compound; space group; method; remark; formation energy [eV/atom]
TiReS₄ (titanium rhenium sulfide); No. 187; LDA; doubtful: it includes the strain energy of another functional's geometry; -1.08